Computed values

Sn2Cu3Ge3P6 in I-43m, #217, temperature: 600, bands: hse06, carriers: electrons, doping: 19 by strained cells' stresses (r2SCAN) -> longitudinal elastic modulus (AMSET input) 139 GPa
Ge4Te3Se in R3m, #160, temperature: 900, bands: hse06, carriers: electrons, doping: 19 by strained cells' stresses (r2SCAN+rVV10) -> longitudinal elastic modulus (AMSET input) 73 GPa
rutile TiO2 in P4_2/mnm, #136, temperature: 900, bands: hse06, carriers: holes, doping: 19 by strained cells' stresses (r2SCAN) -> longitudinal elastic modulus (AMSET input) 392 GPa
TlSe-type TlInS2 in I4/mcm, temperature: 300, bands: hse06, carriers: electrons, doping: 19 by strained cells' stresses (r2SCAN+rVV10) -> longitudinal elastic modulus (AMSET input) 57 GPa
InCsSb2As2 in C2, #5, temperature: 600, bands: hse06, carriers: electrons, doping: 19 by strained cells' stresses (r2SCAN) -> longitudinal elastic modulus (AMSET input) 33 GPa
InYSe2 in R-3m, #166, temperature: 600, bands: hse06, carriers: holes, doping: 19 by strained cells' stresses (r2SCAN+rVV10) -> longitudinal elastic modulus (AMSET input) 77 GPa
Sc5Cu9Se12 in Cm, #8, temperature: 300, bands: hse06, carriers: electrons, doping: 19 by strained cells' stresses (r2SCAN+rVV10) -> longitudinal elastic modulus (AMSET input) 120 GPa
Hg3MgAs16 in P1, #1, temperature: 600, bands: hse06, carriers: holes, doping: 19 by strained cells' stresses (r2SCAN) -> longitudinal elastic modulus (AMSET input) 61 GPa
WYRaRbO6 in F-43m, #216, temperature: 900, bands: hse06, carriers: electrons, doping: 19 by strained cells' stresses (r2SCAN) -> longitudinal elastic modulus (AMSET input) 256 GPa
NbTe3Br in C2/c, #15, temperature: 600, bands: hse06, carriers: electrons, doping: 19 by strained cells' stresses (r2SCAN+rVV10) -> longitudinal elastic modulus (AMSET input) 34 GPa
Cu4AgYO8 in I-4, #82, temperature: 900, bands: hse06, carriers: electrons, doping: 19 by strained cells' stresses (r2SCAN) -> longitudinal elastic modulus (AMSET input) 216 GPa
In5As3S3 in Pmm2, #25 by strained cells' stresses (r2SCAN+rVV10) -> longitudinal elastic modulus (AMSET input) 56 GPa
PdAg2O3 in R3c, #161, temperature: 900, bands: hse06, carriers: electrons, doping: 19 by strained cells' stresses (r2SCAN) -> longitudinal elastic modulus (AMSET input) 158 GPa
WOBr4 in I4, temperature: 600, bands: hse06, carriers: holes, doping: 19 by strained cells' stresses (r2SCAN) -> longitudinal elastic modulus (AMSET input) 19 GPa
Bi2Mg3 in I-42d, #122, temperature: 600, bands: hse06, carriers: holes, doping: 19 by strained cells' stresses (r2SCAN) -> longitudinal elastic modulus (AMSET input) 60 GPa
PtPbS3 in Pnma, #62, temperature: 600, bands: hse06, carriers: electrons, doping: 19 by strained cells' stresses (r2SCAN+rVV10) -> longitudinal elastic modulus (AMSET input) 87 GPa